First-principles data

Within r2SCAN on HSE06 geometries, N on O's site next to Ti on Hf's site in HfZrO4 (Pc) (polar orthorhombic phase, Hf and Zr in alternate (001) planes, charge 0, spin 1/2, on the O site with 2 Hf and 1 Zr at a mean 2.11 Å, about C1 symmetry, nucleus: Zr with 6 O at 2.02 to 2.27 Å and 1 N at 2.29 Å, 2.29 Å from the atom with the most spin) (remark: not checked against measurements; this charge is never the stable one) is found to have a ⁹¹Zr nuclear quadrupole coupling constant (NQCC) of -25.5 MHz.